At the r2SCAN meta-GGA level, Ru2SiGe (space group No. 4) shows an energy of mixing from RuSi and RuGe in the P213 structure of 14.67 meV/atom.